First-principles data

At the GW (G0W0 from PBE) level, tetragonal Al1 B2 In1 N4 (I-4) shows a theoretical band gap of 4.08 eV.

According to WC, hexagonal Na1 O2 Y1 (P63/mmc) (-2% uniaxial strain parallel to [11-20]) has a theoretical band gap of 4.00 eV.

At the HSE12 level, GeSiO4 (I-4) (on the lattice of SnSiO4) shows a theoretical band gap of 6.75 eV.

According to r²SCAN+D3(BJ), rhombohedral Cs1 O8 Rb1 Se2 Sr1 (R3m) has a theoretical band gap of 4.87 eV.